First-principles data

| Formula | Symmetry | Functional | Result |
|---|---|---|---|
| Ba2IrPtSn4 | Amm2 | DFT (r2SCAN) | theoretical band gap with SOC 0.00 eV |
| Fe3Ge | Fm-3m | DFT (r2SCAN) | average Bader volume per Fe atom 11.1 Å3; average Bader volume per Ge atom 14.2 Å3 |